Al1 Nb1 Ti1 W1 (space group P4mm), (1 1 0) slab, slab thickness = 9.2 Å by DFT (r2SCAN) => density of states within about 0.2 eV of the Fermi energy 0.742 states/eV per atom
Hf3Ru2Pd, (101) film, about 12 Å thick ({310} on the underlying cubic axes), with Fe for the outermost Ru by DFT (r2SCAN) => calculated band-gap energy 0.00 eV
As1 Si2 Zr5 (space group Fmmm), neutral missing As atom, 32-atom supercell by DFT (PBEsol) => density of states within about 0.4 eV of the Fermi energy 0.897 states/eV per atom
Ir1 Mo1 V2 (space group Fm3̄m), substitutional Pt impurity at the Ir site, substitution level 1/8 by DFT (LDA) => density of states within about 0.4 eV of the Fermi energy 1.205 states/eV per atom
potassium metatitanate (space group Cmcm), substitutional Zr impurity at the Ti site, substitution level 1/6 by hybrid DFT (HSE06) => calculated maximum gap around the Fermi energy 5.324 eV, calculated energy gap between occupied and unoccupied states 5.324 eV
C3 N3 Nb4 Ta2 (space group P3̄m1) by DFT (r2SCAN) => cell parameter a 3.147 angstrom, lattice constant c 15.46 angstrom
Ce1 Cu2 Li1 P2 (space group P3̄m1), (112̄0) slab, slab thickness = 5.9 Å by optPBE-vdW => density of states within about 0.2 eV of the Fermi energy 1.131 states/eV per atom, degree of spin polarisation around EF 77.70 %, largest local spin magnetic moment μ_spin 0.869 μB
As2 Ga3 In1 P2 (space group Amm2), substitutional Sn impurity at the As site, substitution level 1/8 by DFT (r2SCAN) (remark: doubtful) => ΔE_sub 1.93 eV
Cu1 Hf1 Sc1 (space group I4mm), (1 1 0) slab, slab thickness = 8.9 Å by r2SCAN+SOC (remark: doubtful: it includes the strain energy of another functional's geometry) => surface energy per unit area 1.46 J/m2
Bi1 Mg8 (space group I4/mmm), (1 1 0) slab, slab thickness = 13.7 Å by HSEsol+SOC => density of states within about 0.2 eV of the Fermi energy 0.441 states/eV per atom
Au4 Rh1 Sc5 (space group P4/mmm), (1 1 0) slab, slab thickness = 9.4 Å by DFT (PBEsol) => surface energy per unit area 1.27 J/m2
Al1 Mn1 S4 Y1 (space group Imma) by hybrid DFT (HSE06) (remark: not the ground state) => calculated maximum gap around the Fermi energy 0.986 eV, calculated energy gap between occupied and unoccupied states 0.986 eV, largest local spin magnetic moment μ_spin 4.586 μB
Fe1 Pd6 Zn5 (space group C2/m), (1 0 0) slab, slab thickness = 19.6 Å by DFT (PBEsol) => net magnetic moment μ 0.29 μ_B/atom
Ag1 Al1 Ni1 Ti3 (space group I4/mmm) by DFT (PBEsol) => density of states within about 0.4 eV of the Fermi energy 1.047 states/eV per atom, Voigt–Reuss–Hill shear modulus 50.47 GPa, modulus of elasticity (Hill average) 133.3 GPa, E_mix (ref. Ti₃Ni₂Al and Ti₃Ag₂Al, both P4/mmm) 54.89 meV/atom, Hill-averaged Poisson ratio 0.321, longitudinal wave speed cL in a polycrystal 5.556 km s⁻¹
Cu3 In2 (space group P3̄m1), (0001) slab, slab thickness = 10.8 Å by vdW-DF3-opt1 => WF 4.30 eV
Al1 In2 Sb3 (space group Cm) by hybrid DFT (HSE06) (remark: doubtful: it includes the strain energy of another functional's geometry) => ΔHf 0.02 eV/atom
Al6 Ta1 Ti5 (space group Cmmm), neutral missing Ti atom (next to 8 Al and 4 Ti), 36-atom supercell by DFT (r2SCAN) => density of states within about 0.4 eV of the Fermi energy 0.732 states/eV per atom
EuPO4 (space group P21/c), neutral O vacancy (site 2 of 4), 24-atom cell, from the pure elements by DFT (PBEsol) => formation energy 3.87 eV
Al6 Cu3 Rh1 (space group P3m1) by DFT (PBEsol) (remark: without LO-TO splitting) => highest-frequency Γ mode without LO–TO splitting 373 1/cm
Zr3Ru2Si4 (space group C2/m), neutral Si vacancy (9-fold site), 27-atom cell by HSE03 => density of states within about 0.4 eV of the Fermi energy 0.432 states/eV per atom
Cu1 Ga3 Hf3 (space group C2/m), substitutional Ta impurity at the Hf site (9-fold site), substitution level 1/18 by DFT (PBEsol) => density of states within about 0.4 eV of the Fermi energy 0.562 states/eV per atom
Ba3 Cl2 Si1 (space group Immm), substitutional Te impurity at the Cl site, substitution level 1/10 by hybrid DFT (HSE06) (remark: doubtful: it includes the strain energy of another functional's geometry) => ΔE_sub 0.85 eV
Ga2 Mg1 N4 Sn1 (space group Pm), neutral missing Ga atom (site 2 of 2), 32-atom supercell, elemental reference states by hybrid DFT (HSE06) (remark: doubtful: it includes the strain energy of another functional's geometry) => formation energy 7.09 eV
Se8 Sn1 Ti2 Zr1, two-dimensional crystal by HSEsol => calculated maximum gap around the Fermi energy 0.497 eV, calculated energy gap between occupied and unoccupied states 0.497 eV
Hf1 Zn8 Zr3 (space group P3m1), neutral missing Zr atom (next to 3 Hf, 12 Zn and 1 Zr), 36-atom supercell by DFT (PBEsol) => density of states within about 0.4 eV of the Fermi energy 0.859 states/eV per atom
HgZn4SeTe4 (space group R3m), (11-20) surface, 4.3 Å film by hybrid DFT (HSE06) => surface energy per unit area 0.16 J/m2
Ru3 Ta4 W1 (space group I4/mmm), substitutional Nb impurity at the Ta site, substitution level 1/16 by DFT (r2SCAN) => cell parameter a 4.496 angstrom, lattice constant c 12.64 angstrom, average bond length at the dopant site (8 nearest neighbors) 2.761 angstrom, relative change in volume per atom 0.027 %
ZrPd14Au (space group P4/mmm), neutral Pd vacancy (site 1 of 5), 32-atom cell by DFT (r2SCAN) => avg. 1NN radial relaxation around the defect (+ outward, − inward) -0.039 angstrom, maximum atomic displacement in the host lattice 0.043 angstrom
Pt2Sn3 (space group R-3c), (10-11) surface, 11.1 Å film by HISS (remark: doubtful: it includes the strain energy of another functional's geometry) => surface energy per unit area 1.12 J/m2
Cd2 Hg1 Te4 Zn1 (space group R3m) by BEEF-vdW => calculated maximum gap around the Fermi energy 0.266 eV, calculated energy gap between occupied and unoccupied states 0.266 eV
post-perovskite calcium iridate, substitutional Ga impurity at the Ir site, substitution level 1/6 by DFT (r2SCAN) => cell parameter a 3.140 angstrom, b 9.798 angstrom, lattice constant c 7.276 angstrom, average bond length at the dopant site (6 nearest neighbors) 2.001 angstrom, relative change in volume per atom -0.601 %
Cd1 Mg4 O6 Zn1 (space group C2) by PBEsol+D3(BJ) (remark: doubtful: it includes the strain energy of another functional's geometry) => ΔHf -2.30 eV/atom